Computed values

According to r2SCAN on HSE06 geometries, a Zr–vacancy defect pair (Zr_Si–Vac_O) in α-quartz silicon dioxide (charge +1, spin 1/2, about C1 symmetry, nucleus: O with 2 Si at 1.60 to 1.61 Å, 3.83 Å from the atom with the most spin) (remark: this charge is never the stable one) has an electric quadrupole interaction constant eQV_zz/h of O-17 of -5.08 MHz and an atomic spin population (Voronoi partitioning) of 0.004 electrons.
According to r2SCAN on HSE06 geometries, As on Al's site in α-Al2O3 (R-3c) (charge +1, spin 1/2, about C3 symmetry, nucleus: O with 4 Al at 1.86 to 1.98 Å, 4.17 Å from the atom with the most spin, mean of 3 alike) (remark: this charge is never the stable one) has an electric quadrupole interaction constant eQV_zz/h of O-17 of 2.14 MHz and an atomic spin population (Voronoi partitioning) of 0.007 electrons.
At the r2SCAN on HSE06 geometries level, interstitial W in baddeleyite-type hafnia (charge -3, spin 1/2, about C1 symmetry, nucleus: O with 3 Hf at 2.01 to 2.15 Å, 3.14 Å from the atom with the most spin) (remark: this charge is never the stable one) shows an electric quadrupole interaction constant eQV_zz/h of O-17 of 1.13 MHz and an atomic spin population (Voronoi partitioning) of 0.052 electrons.
At the r2SCAN on HSE06 geometries level, a Cu atom occupying a Zr lattice site in baddeleyite (zirconium dioxide) (charge +1, spin 1, about C1 symmetry, nucleus: O with 3 Zr at 2.04 to 2.19 Å, 2.85 Å from the atom with the most spin) (remark: a lower, rearranged state exists) shows an electric quadrupole interaction constant eQV_zz/h of O-17 of 1.45 MHz and an atomic spin population (Voronoi partitioning) of 0.035 electrons.
At the r2SCAN on HSE06 geometries level, an Al–O defect pair (Al_Si–O_i) in 4H-silicon carbide (4H polytype, charge 0, spin 1/2, on the quasi-cubic site of Si, about Cs symmetry, nucleus: O with 1 C at 1.37 Å, 1 Si at 1.67 Å and 1 Al at 1.86 Å, part of the defect, 1.37 Å from the atom with the most spin) shows an electric quadrupole interaction constant eQV_zz/h of O-17 of 7.99 MHz and an atomic spin population (Voronoi partitioning) of 0.081 electrons.
According to DD-PBE0 on HSE06 geometries, a Fe atom occupying a Hf lattice site in ordered Hf0.5Zr0.5O2 (Pc, monoclinic) (polar orthorhombic phase, Hf and Zr in alternate (001) planes, charge +2, spin 2, about C1 symmetry, nucleus: O with 1 Fe at 1.79 Å, 1 Zr at 2.53 Å and 1 Hf at 2.78 Å, 1.79 Å from the atom with the most spin) (remark: a lower, rearranged state exists; the ground state is unsure; the sign means little, as η is near 1) has an electric quadrupole interaction constant eQV_zz/h of O-17 of 7.48 MHz.
According to r2SCAN on HSE06 geometries, a vacancy–H defect pair (Vac_Ga–H_i) in IGZO (P2/m, monoclinic) (Ga and Zn ordered in rows, charge -1, spin 1/2, about C1 symmetry, nucleus: O with 1 Ga at 1.89 Å and 1 Zn at 2.00 Å, with the most spin) (remark: this charge is never the stable one) has an electric quadrupole interaction constant eQV_zz/h of O-17 of -10.2 MHz and an atomic spin population (Voronoi partitioning) of 0.649 electrons.
According to r2SCAN on HSE06 geometries, an O–O defect pair (O_i–O_i) in monoclinic gallium(III) oxide (charge -1, spin 1/2, about Ci symmetry, nucleus: O with 1 O at 1.30 Å and 1 Ga at 1.97 Å, part of the defect and with the most spin, mean of 2 alike) (remark: this charge is never the stable one; the sign means little, as η is near 1) has an electric quadrupole interaction constant eQV_zz/h of O-17 of -14.5 MHz.
According to r2SCAN on HSE06 geometries, a Fe atom occupying a Ti lattice site in anatase titania (I41/amd, tetragonal) (charge +2, spin 2, about Cs symmetry, nucleus: O with 1 Fe at 1.90 Å and 2 Ti at 2.16 to 2.33 Å, 1.9 Å from the atom with the most spin) (remark: a lower, rearranged state exists) has an electric quadrupole interaction constant eQV_zz/h of O-17 of -10.7 MHz and an atomic spin population (Voronoi partitioning) of 0.814 electrons.
At the r2SCAN on HSE06 geometries level, a Pt atom occupying a Zn lattice site in zincite (zinc(II) oxide) (charge +1, spin 1/2, about Cs symmetry, nucleus: O with 4 Zn at 1.97 to 1.98 Å, 5.2 Å from the atom with the most spin, mean of 2 alike) shows an electric quadrupole interaction constant eQV_zz/h of O-17 of 0.16 MHz and an atomic spin population (Voronoi partitioning) of 0.009 electrons.
At the r2SCAN on HSE06 geometries level, antisite Si on the Hf sublattice in zircon-type hafnium orthosilicate (charge -1, spin 1/2, about C1 symmetry, nucleus: O with 1 Si at 1.60 Å and 1 Hf at 2.15 Å, 2.41 Å from the atom with the most spin) shows an electric quadrupole interaction constant eQV_zz/h of O-17 of 2.56 MHz and an atomic spin population (Voronoi partitioning) of 0.064 electrons.
According to PBEsol on HSE06 geometries, a N atom occupying an O lattice site in bixbyite indium(III) oxide (charge 0, spin 1/2, about C1 symmetry, nucleus: O with 4 In at 2.11 to 2.27 Å, 2.88 Å from the atom with the most spin) (remark: the sign means little, as η is near 1) has an electric quadrupole interaction constant eQV_zz/h of O-17 of -2.40 MHz.